Formula & Symmetry & Case & Functional & Conduction band minimum below the vacuum level [eV] & lab value \\
\hline
trigonal MgSiTeO6 & P-31c, #163 & (0001) face, half a layer of Mg termination above 3 O, from the bulk band edges & DFT (r2SCAN) & 2.78 & - \\
Ba3Ga10GeO20 & C2/m & (100) surface, ending in 2 O over Ba, from the bulk band edges & hybrid DFT (HSE06) & 1.79 & - \\
8H-SiC & P63mc & (10-10) surface, ending in half a plane of Si2C2 over Si3C3, from the bulk band edges & hybrid DFT (HSE06) & 3.76 & SiC (4H, P63mc): electron affinity = 3.7 eV \\
Ruddlesden-Popper Ca3Ti2O7 & - & (1 0 0) face, O termination above Ca, from the bulk band edges & DFT (r2SCAN) & 1.72 & - \\
LiScF4 & I41/a & (112) surface, ending in F over F and F, from the bulk band edges & DFT (r2SCAN) & 2.61 & - \\
orthorhombic Zn2SiO5 & Imm2, #44 & (1 0 0) face, 2 Zn termination above 2 O, from the bulk band edges & hybrid DFT (HSE06) & 3.44 & - \\
triclinic strontium pyrovanadate & - & (0 0 1) face, O termination above O and SrO2, from the bulk band edges & hybrid DFT (HSE06) & 2.66 & - \\
CoSi3P3 & P21 & (001) surface, ending in Si over SiP, from the bulk band edges & hybrid DFT (HSE06) & 3.61 & - \\